{"formula": "C₃H₇MnNO₆", "sg": "Pna2₁", "xc": "r2SCAN+U+rVV10 shifted to the HSE06 gap", "refractive index along the a axis at 589 nm": 1.60, "refractive index n_b at 589 nm": 1.61, "index of refraction along c at a wavelength of 589 nm": 1.61}
{"formula": "Y₈Si₃Te₄S", "sg": "R-3m", "xc": "r2SCAN+rVV10", "atomic volume [Å3/atom]": 26.6}
{"formula": "Ba₃CaPd", "sg": "Pm-3m", "xc": "r2SCAN", "average QTAIM charge of Ba [e]": 0.92, "average QTAIM charge of Ca [e]": -1.10, "average QTAIM charge of Pd [e]": -1.66}
{"formula": "Ag2CuInS4", "sg": "I-4", "xc": "r2SCAN", "B_0 [GPa]": 68}
{"formula": "V₂ICl₅", "sg": "P1", "xc": "r2SCAN+U+rVV10", "3d orbital population per V atom (occupied states)": 3.5, "VBM-referenced center of mass of the occupied V 3d partial DOS [eV]": -1.98, "5p orbital population per I atom (occupied states)": 5.2, "VBM-referenced center of mass of the occupied I 5p partial DOS [eV]": -1.19, "3p orbital population per Cl atom (occupied states)": 5.4, "VBM-referenced center of mass of the occupied Cl 3p partial DOS [eV]": -2.83}
{"formula": "Ti₃RhPtIn₃", "sg": "P-6", "xc": "r2SCAN", "main component V_zz of the EFG tensor at In [×10²¹ V/m²]": -9.41, "In-site field-gradient asymmetry parameter": 0.14, "magnitude of the In quadrupole coupling constant [MHz]": 176, "highest-frequency In NQR line [MHz]": 29.2}
{"formula": "Y₄IrAg₃", "sg": "P4/mmm", "xc": "r2SCAN", "bandwidth of hyperbolic dispersion [eV]": 0.00, "average interband contribution to Im(ε) in the 800–2500 nm range": 23}
{"formula": "Sc2Nb4Zn3C3", "sg": "C2/c", "xc": "r2SCAN", "E_f [eV/atom]": -0.55}